Simulation summary

## BaTiO3 (perovskite, 8 f.u. cell, 1 Nd in place of Ba, 1 Al in place of Ti), quasi-random site occupation (one cell), zero-stress geometry
DFT (LDA) results
remark: not checked against measurements
E_form from 0.875 perovskite-type BaTiO3 and 0.125 perovskite-type NdAlO3: 100.1 meV per formula unit